{"compound": "bare Co(0001) facet", "system": "reaction NMe2* → NMe* + CH3* (ligand's decomposition on a metal; following HNMe2 → NMe2* + H), cell cross-section 0.84 nm² parallel to the surface", "method": "r2SCAN+rVV10", "remark": "not checked against measurements", "activation energy [eV]": 1.40, "reverse activation barrier Ea(rev) [eV]": 1.80}
{"compound": "(2×1)-reconstructed Si(100) surface with each dimer atom capped by a single H", "system": "etch step (*Si)2(*SiH)Si• + HCl(g) → (*Si)2(*SiH)SiCl + H(g) (the dangling bond taking Cl from HCl), computational cell spanning 1.18 nm² in the surface plane", "method": "rev-vdW-DF2//r2SCAN+rVV10", "remark": "r2SCAN+rVV10 missed its lab check on barriers; semilocal DFT tends to lower or remove radicals' barriers", "activation energy from the adsorbed state [eV]": 0.74, "transition-state energy relative to the separated reactants [eV]": 0.49, "energy barrier for the back reaction from the adsorbed product complex [eV]": 0.11, "overall reaction barrier, taken as the greatest climb from any state to a later one on the energy profile including desorption [eV]": 0.74}
{"compound": "non-crystalline Si3N4 with areal densities of 4.3 fluorine atoms/nm² and 4.3 NH groups/nm²", "system": "etch step (*N)2(*NH)SiF + HF(g) + NH3(g) → (*N)(*NH)SiF2 + *NH + NH3(g) (HF breaking the Si-N back bond (to *N), with NH3 as the proton's relay), fourfold-coordinated Si, initially 1.59 Å from F and 1.69/1.80/1.84 Å from its N neighbors, 1.84 Å bond dissociates, 1.16 nm² simulation cell", "method": "HSE06-D3(BJ)//r2SCAN+rVV10", "remark": "r2SCAN+rVV10 missed its lab check on barriers; its edge-sharing tetrahedra may be unusually reactive; one patch of a glass that a learned potential made; one site of one small amorphous model; the surface is metastable, as it has a lower form", "activation energy from the adsorbed state [eV]": 0.47, "transition-state energy relative to the separated reactants [eV]": -0.92, "energy barrier for the back reaction from the adsorbed product complex [eV]": 1.74, "overall reaction barrier, taken as the greatest climb from any state to a later one on the energy profile including desorption [eV]": 0.49}
{"compound": "SiO2(101) surface (α-cristobalite) bearing 4.9 OH/nm² as single silanols", "system": "reaction O-H* + BCl3 → O-BCl2* + HCl (first ligand exchange), cell cross-section 1.63 nm² parallel to the surface", "method": "rev-vdW-DF2//r2SCAN+rVV10", "remark": "r2SCAN+rVV10 missed its lab check on barriers; a lower path may exist; other bonds change too", "activation energy from the adsorbed state [eV]": 0.35, "energetic span of the reaction path, desorption included (largest rise from any state to a later one) [eV]": 0.40}